DFT results

| formula | symmetry | case | functional | remark | result |
|---|---|---|---|---|---|
| gaseous SiF2(NHMe) | - | name: difluoro(methylamido)silicon | r2SCAN-D4//ωB97X-D3(BJ) | not checked against measurements | IP_vert 8.51 eV; ionization energy (adiabatic) 7.41 eV; EA (vertical) 0.65 eV; adiabatic EA 1.48 eV; negative-ion vertical detachment energy 2.30 eV |
| AlHI* → AlH* + I* on the Al-terminated Al<sub>3</sub>Ta(110) surface | - | - | optB88-vdW//rev-vdW-DF2 | this method puts whole depositions too far uphill | reaction energy with each species adsorbed separately 0.33 eV |
| CoSi<sub>2</sub>(111)-Si surface carrying an atomic C adlayer | - | 1.12 nm² cell | rev-vdW-DF2 | not checked against measurements; the surface itself rearranges; at best metastable in rev-vdW-DF2; may be far too high, as forms that rebuild the surface were set aside | adlayer formation energy per adsorbate at 11.7/nm², with gaseous CH<sub>4</sub> and H<sub>2</sub> as reference states 2.49 eV |
| one Ar atom on free-standing graphene with a six-atom hole (one ring) | - | at the transition state for passing through | HSE06-D3(BJ) on r2SCAN+rVV10 geometries | - | size of the largest atomic moment that opposes the main one (in its PAW sphere) 0.59 μB; size of the largest atomic moment (in its PAW sphere) 0.59 μB |
| twofold-coordinated N with a dangling bond (bonded to two Si) near the Si<sub>3</sub>N<sub>4</sub>/Si(001) interface | - | 0.5 Å into the amorphous Si3N4 from interface 2, total charge 0, reaction: N• + H2 → N-H + H | HSE06 | one path at one site in one model; the released atom ends up bonded, not free; a carrier stays in the bands, so the reacting atoms have another charge; not checked against measurements | forward reaction barrier 0.26 eV; reverse energy barrier 1.71 eV; reaction energy (negative = exothermic) -1.45 eV |
| amorphous In-Ga mixed oxide with a molar In-to-Ga ratio of 2:1 | - | In atom (bonded to 5 O; 3.72 Å from the defect) at interstitial H (charge +1; as a hydroxyl; nearest metals Ga at 2.5 Å, Ga at 2.6 Å, In at 2.7 Å, In at 2.8 Å and In at 2.9 Å) | r²SCAN | not checked against measurements; a learned potential made the glass; without the cell's charged background, about 0.2 eV higher per unit of positive charge; with the core hole its sign may differ | initial-state In 1s binding energy relative to the average for indium in the defect-free film 0.26 eV; In 1s BE shift (initial state only, same atom, defective minus pristine) 0.01 eV |
| second intermediate in the aqueous cleavage of the Si-O bond of SiF3-OSO2OH (a cluster model of SiO2 in sulfuric acid) by water (helped by H3PO4) | - | 3 further explicit waters, etchant at 1 mol/L, associative path; at this point: adduct | ωB97M-V/SMD//B3LYP-D4 | - | WBI of the Si–O bond to the leaving group 0.46; intrinsic atomic orbital partial charge on the central silicon atom 1.98 e; charge of the departing O atom in the intrinsic atomic orbital basis -0.94 e |
| polar dissociation of an isolated AsH<sub>2</sub>(SiH<sub>3</sub>) molecule by electron impact to isomerized AsH(SiH<sub>3</sub>)⁺ and H⁻ | - | - | B2GP-PLYP-D3(BJ)//ωB97X-D3(BJ) | not checked against measurements | thermodynamic threshold energy at 0 K 10.52 eV |
| dissociation step *Si<sub>3</sub>H<sub>8</sub> → *SiH<sub>3</sub>SiH<sub>2</sub> + *SiH<sub>3</sub> on the (111) facet of NiSi terminated by both Ni and Si | - | - | rev-vdW-DF2 | not checked against measurements | reaction energy with each species adsorbed separately -1.43 eV |
| SiO<sub>2</sub>(101) (α-cristobalite, 4.9 single silanols per nm² as prepared) after adsorption of HCl to a coverage of 4.9 per nm² | - | 1.63 nm² cell | r2SCAN+rVV10 | - | mean Bader charge before modification of surface O bonded to 2 H of the added atoms -1.46 e; avg. Bader partial charge, surface O carrying 2 added H, after modification -1.25 e |
| gaseous SnMe2(NMe2) | - | name: (dimethylamido)dimethyltin | ωB97X-D3(BJ) | - | Sn–C distance (center to ligand) 2.158 Å; tin–nitrogen distance 2.040 Å; ∠C–Sn–C 109 degrees; angle C-Sn-N 103 degrees |
| the gas-phase dissociative electron attachment e⁻ + Ta(NtBu)(NEt2)2 → Ta(NEt2)2 + NtBu⁻ | - | - | B2GP-PLYP-D3(BJ)//ωB97X-D3(BJ) | not checked against measurements | thermodynamic threshold energy at 0 K 5.93 eV |
| WS<sub>2</sub>/CuGaP<sub>2</sub>Se<sub>6</sub> heterostructure (monolayer on polar monolayer) | - | 2×2 on 1×1 cells, the polar layer strained to fit, the polar layer's dipole towards WS2, which lies on its side with the Cu | optB86b-vdW | not checked against measurements | VBM relative to the vacuum level above -5.613 eV; conduction band edge with respect to the vacuum level above the slab -4.644 eV |
| H<sub>2</sub>F<sub>3</sub>⁻ attack on a GeH<sub>2</sub>(SiH<sub>3</sub>)-SiH<sub>3</sub> cluster representing SiGe with Ge–Si bond rupture in aqueous medium | - | 3 further explicit waters, etchant at 1 mol/L, direct path with no adduct | LC-ωPBE-D3(BJ)/SMD//B3LYP-D4 | this method missed its lab check | G(reactant complex) − G(separated reactants) at 25 °C 30.9 kJ/mol; G(TS) − G(separated reactants) for Ge–F bond making, Ge–Si bond breaking and 2 H transfers at 25 °C 181.5 kJ/mol; Gibbs free energy of the product complex relative to the separated reactants at 25 °C 32.8 kJ/mol |
| tetragonal niobium trialuminide | I4/mmm | H<sub>i</sub>, under 1 bar of H2, if no compound forms | RPBE on rescaled r2SCAN geometries | not checked against measurements | log₁₀ solubility of H (H/host atomic ratio) at 100 °C -12.3; log₁₀ solubility of H (H/host atomic ratio) at 400 °C -8.4; log₁₀ solubility of H (H/host atomic ratio) at 800 °C -6.6 |
| a-Si<sub>3</sub>N<sub>4</sub> surface bearing 4.3 NH<sub>2</sub> groups and 4.3 NH groups per nm² | - | reaction N-H* + Ru(dmpd)2 → N-Ru(dmpd)* + Hdmpd (Ru(dmpd)2 = bis(2,4-dimethylpentadienyl)ruthenium), 1.16 nm² cell, gas at 10 Pa | transition-state theory on optB88-vdW//r2SCAN+rVV10 | r2SCAN+rVV10 missed its lab check on sticking probabilities; its edge-sharing tetrahedra may be unusually reactive; one patch of a glass that a learned potential made; the slab has a lower form | log10(net TOF / s⁻¹) at 150 °C, without competing reactions -6.3; log10(net TOF / s⁻¹) at 250 °C, without competing reactions -3.9; log10(net TOF / s⁻¹) at 350 °C, without competing reactions -2.7; log10(net TOF / s⁻¹) at 450 °C, without competing reactions -2.4 |
| splitting of a free GeOCl molecule into neutral GeCl and O fragments | - | - | CCSD(T)//ωB97X-D3(BJ) | not checked against measurements | bond dissociation energy at 0 K 4.07 eV |
| gaseous GeCl2(PH3) | - | - | PBE0-D3(BJ) | - | dipole moment of the molecule, μ 4.60 D; highest occupied molecular orbital (HOMO) energy -7.28 eV; calculated energy difference between the LUMO and the HOMO 5.82 eV; zero-point vibrational energy 75.9 kJ/mol; absolute entropy at 298 K (standard state) 373 J/(mol K); harmonic ν̃ of the most intense IR band 963 cm^-1 |
| SiBrCH<sub>3</sub>(ads) → CH<sub>3</sub>(ads) + SiBr(ads) on hexagonal MoSi<sub>2</sub>(10-11) (Si termination) | - | - | rev-vdW-DF2 | not checked against measurements | reaction energy with each species adsorbed separately -0.17 eV |
| bare cubic TaN(100), distorted | - | C atom (bonded to 2 C and O, and to Ta of the surface) of intact adsorbed acetylacetone (enol), coverage 0.65 per nm² | PBEsol ΔSCF on r2SCAN+rVV10 geometries | its lab check passed, but had no case like this; the thin slab distorts; the surface is metastable, as it has a lower form; the slab is probably too thin, so it may be 0.4 eV off; at best metastable, as a reacted form is lower | binding energy of the C 1s photoemission line (zero at the Fermi level, calibrated using one measured line) 285.82 eV |
| gaseous WHCl | - | name: chlorohydridotungsten | ωB97M-V//ωB97X-D3(BJ) | - | W 5d contribution to the hole orbital after ionisation without geometry relaxation 80 %; Cl 3p contribution to the hole orbital after ionisation without geometry relaxation 17 %; root-mean-square orbital radius r<sub>rms</sub> of the electron removed by vertical ionization 1.5 Å |
| Ru(cod)(CO)3 adsorbed on Ru(0001) | - | cod: 1,5-cyclooctadiene | r2SCAN+rVV10//rev-vdW-DF2 | the same calculation in rev-vdW-DF2 missed its lab check; a ligand is bound by another atom than usual | binding energy to the surface (negative if bound) -4.78 eV; ΔE<sub>f</sub> [Ru(s), CH<sub>4</sub>(g), H<sub>2</sub>O(g), H<sub>2</sub>(g) reference] 10.87 eV |
| O vacancy decorated with 2 H atoms near the amorphous HfO<sub>2</sub>/amorphous InGaZnO<sub>4</sub> interface | - | 0.8 Å into the amorphous InGaZnO4 from interface 1 | r²SCAN | one site in one model; a nearby site is lower; a lower state of another sort isn't counted; includes a wider rearrangement of the stack; a lower structure may be missing; the passivant doesn't stay bonded at the defect; not checked against measurements | DFT reaction energy of passivation against H<sub>2</sub> molecules, E<sub>F</sub> at mid-gap in amorphous InGaZnO<sub>4</sub> (negative values exothermic) -3.13 eV |
| hexagonal indium nitride | P6<sub>3</sub>mc | deformation-type intrinsic stacking fault (I2) on (0001), with 10×10²⁰ free holes per cm³ | r²SCAN | not checked against measurements | fault energy per unit area 81.7 mJ/m² |
| the gas-phase dissociative electron attachment e⁻ + ZrCl3(NSi2H6) → ZrCl3⁻ + NSi2H6 | - | - | r2SCAN-D4//ωB97X-D3(BJ) | not checked against measurements; a ground state's spin is unsure | thermodynamic threshold energy at 0 K 3.15 eV |
| P21/c HfO<sub>2</sub> co-doped with 12.5% Al and 6.25% Ce on the cation sublattice, charge-compensated by vacancies on 3.12% of O sites | - | stress-free, one quasi-random Hf26Al4Ce2O62 cell | r2SCAN+rVV10 | - | direction-averaged clamped-strain static permittivity 18.2; lowest eigenvalue of the clamped static dielectric tensor 15.7; intermediate principal value of the clamped static dielectric tensor 18.4; maximum principal value of the clamped static dielectric tensor (constant strain) 20.5 |
| diamond-cubic germanium | Fd-3m | Va<sub>Ge</sub>–O<sub>i</sub>, at the measured lattice, charge -1, spin 1/2, about Cs symmetry | r2SCAN on HSE06 geometries | probably depends on the cell's size; sensitive to the k-mesh | summed spin population Σρ(Ge) 0.97 electrons; summed spin population Σρ(O) 0.03 electrons |
| reaction CHCCH* + O* → CHCC* + OH* on the Mo(321) surface | - | - | RPBE//rev-vdW-DF2 | - | energy barrier measured from the isolated adsorbed reactants 1.33 eV |
| S-substituted amorphous InGaZnO<sub>4</sub> (0.9 O/nm² replaced, initially bare surface) | - | 1.16 nm² cell | r2SCAN+rVV10 | one patch of a glass that a learned potential made | mean Bader charge of added S bonded to 3 Zn -0.86 e; average S–Zn bond length of added S bonded to 3 Zn 2.251 Å |
| the aqueous equilibrium [La(HO2)2(H2O)5]⁺ + HO2⁻ ⇌ [La(HO2)3(H2O)3] + 2 H2O | - | ligand, in any protonation state: peroxide | LC-ωPBE-D3(BJ)/SMD//B3LYP-D4 with no outer waters | the same calculation in ωB97M-V/SMD missed its lab check; the method's mean absolute error on like measurements is 8.8 log units | binding constant expressed as log10 K at 25 °C 8.6 |
| gas-phase dissociative electron attachment e⁻ + Nb(NtBu)Cl3 → Nb(NtBu)Cl2 + Cl⁻ | - | - | ωB97M-V//ωB97X-D3(BJ) | not checked against measurements | thermodynamic threshold energy at 0 K 0.93 eV |
| isolated Xe⁰–Hf⁰ atom pair | - | lowest electronic state found, the interaction energy over the bare nuclei's repulsion | scalar-relativistic r2SCAN | not checked against measurements; lacks spin-orbit coupling, which matters here | screening function at an interatomic distance of 3.25 Å 6.73e-06; screening function at an interatomic distance of 3.5 Å 3.82e-06 |